formula & symmetry & case & functional & volume [Å³/atom] \\
\hline
In5N4P & No. 160 & - & DFT-r2SCAN & 17.3 \\
Mg2HfZr3In6 & No. 107 & under 1.5 GPa pressure & r2SCAN+SOC & 21.6 \\